DFT results

Crystal  Symmetry  Functional  Remark  Volume [Å³ per atom]
Nb6FeAl2  #189  r²SCAN  -  16.9
ReAu3Cu  #15  GGA-PBEsol  -  15.5
MgTaRh2  #225  GGA-PBEsol  -  15.1
ordered Sn0.4Ge0.6Te  #166  PET-OMat-S (machine-learned potential)  -  29.3
Li3CoC4  #71  GGA-PBEsol  doubtful: two programs disagree under PBEsol  9.8
Cu3IrGa8  #221  r2SCAN+SOC  -  16.1
MnFe2Al  #139  SevenNet-0 (machine-learned potential)  -  11.5
MnBiO3  #221  PET-OMat-S (machine-learned potential)  -  12.1
Zr4GaB  #124  LDA  -  17.4
SrAg4Sn  F-43m  GGA-PBEsol  -  20.7
BaCa2Sn4  #71  GGA-PBEsol  -  31.6
CoCu4  #84  MACE-MPA-0 (machine-learned potential)  -  11.8